First-principles data

We ran DD-PBE0 on HSE06 geometries on Sr on Hf's site next to Ta on Hf's site in HfO2 (space group Pca21) (charge -2, spin 1/2, about C1 symmetry, nucleus: Hf with 7 O at 2.04 to 2.24 Å, 3.44 Å from the atom with the most spin) (remark: hardly checked against measurements for such a metal; the electron may be partly the host's own; the isotropic part lacks core polarization) and found that its isotropic ¹⁷⁷Hf hyperfine coupling a is 16.0 MHz and its axial ¹⁷⁷Hf hyperfine coupling b (A∥ = a + 2b) is -0.31 MHz.